First-principles data

According to r²SCAN, the substitutional-interstitial Mn-C pair (Mn on the Co site) in cobalt in Fm-3m, #225 (108-site supercell, 1.95 Å apart, sharing 4 host neighbours, C beside 5 Co, antiparallel moments) has a shortest C-Co distance of 1.82 Å.